Calculations on a neutral Zr-site vacancy in Hf3 Sc1 Zr2 [P-62m] (supercell size: 48 atoms) with r2SCAN+D3(BJ)-ATM yield a density of electronic states g(E) within roughly 0.4 eV on either side of the Fermi level of 0.858 states/eV per atom.

With r2SCAN, we obtain for W substituting for V in Hf2VN3 [P-3m1] (1 in 4) (remark: doubtful) a density of electronic states g(E) within roughly 0.4 eV on either side of the Fermi level of 0.509 states/eV per atom.